Calculated properties

formula & symmetry & case & method & remark & result \\
\hline
triclinic Mg$_{5}$TaO$_{3}$N$_{3}$ & P1, no. 1 & - & DFT-r2SCAN & - & volume 9.8 Å³/atom \\
rhombohedral NaZnNb$_{3}$O$_{9}$ & R-3, no. 148 & - & DFT-r2SCAN & - & magnetic moment per atom 0.00 Bohr magnetons per atom \\
Rb2MnCl4 & I4/mmm & - & r²SCAN+rVV10, averaged at 300 K & - & ⟨m$_{h}$*⟩ 5.81 mₑ \\
monoclinic PbSn$_{2}$Br$_{6}$ & C2/m, no. 12 & - & DFT-HSE06 & - & calculated smallest direct gap 3.17 eV \\
NaNbO2 & P63/mmc & temperature: 300, bands: hse06, carriers: holes, doping: 19 & AMSET (r²SCAN's bands fitted to HSE06's, with spin-orbit coupling) & - & μ$_{h}$ (AMSET, 300 K) 155 cm² V⁻¹ s⁻¹; hole mobility μ$_{h}$ at 300 K along the second-highest-mobility axis (AMSET) 190 cm² V⁻¹ s⁻¹; relative contribution of polar optical phonons to hole scattering in the pure crystal at 300 K 96 %; polar optical phonon scattering rate of holes in the pure crystal at 300 K 16.1 per ps; hole drift mobility μ computed using AMSET at a carrier density of 10¹⁹ cm⁻³ and 300 K 64 cm² V⁻¹ s⁻¹; hole conductivity σ$_{p}$ from AMSET (10¹⁹ holes/cm³, 300 K) 103 S/cm \\
hexagonal TlBi$_{2}$ & P6/mmm, no. 191 & - & DFT-r2SCAN & - & mass per unit volume 10.77 g/cc; cohesive energy 2.20 eV atom⁻¹; density of states at the Fermi energy 0.473 per eV per atom \\
SnAs2Se4 & R-3m & - & r²SCAN+rVV10 & - & lowest zone-center optical phonon frequency -51 cm-1; maximum phonon frequency ω$_{max}$ at Γ (with NAC) 229 cm-1 \\
rhombohedral ordered Hg$_{0.5}$Zn$_{0.5}$Te & R3m, no. 160 & - & DFT-HSE06 & - & calculated band-gap energy 0.85 eV \\
rhombohedral Y$_{2}$SiCl$_{2}$ & R-3m, no. 166 & temperature: 600, bands: hse06, doping: 20 & Boltzmann transport at a constant relaxation time (r²SCAN's bands fitted to HSE06's, with spin-orbit coupling) & - & p-type Seebeck coefficient S (CRTA, p = 10²⁰ cm⁻³, T = 600 K) 257 μV K⁻¹; conductivity effective mass at a hole concentration of 10²⁰ cm⁻³ and 600 K 1.06 mₑ; p-type Fermi surface complexity factor N$_{v}$*K* at 10²⁰ cm⁻³ and 600 K 2.3; maximum p-type power factor at 600 K (τ = 10 fs) 25.2 μW/(cm K²); best-axis power factor S²σ at optimal hole doping at 600 K for a relaxation time of 10 fs 37.9 μW/(cm K²); best-to-worst-axis S²σ ratio at 600 K, at the hole concentration that maximizes the best-axis S²σ 495.0 \\
Be2VO3F3 & C2 & - & DFT (LDA) & - & calculated smallest direct gap 3.22 eV \\
orthorhombic K$_{2}$PdSe$_{2}$ & Immm, no. 71 & - & an independent-particle absorption spectrum (r²SCAN, shifted to HSE06's gap) & by direct transitions alone, 0.87 eV above the indirect gap & absorption onset (α = 1 μm⁻¹) 2.39 eV \\
HgZn2F6 & P-31m & - & DFT-r2SCAN & - & magnetic moment per atom 0.00 Bohr magnetons per atom \\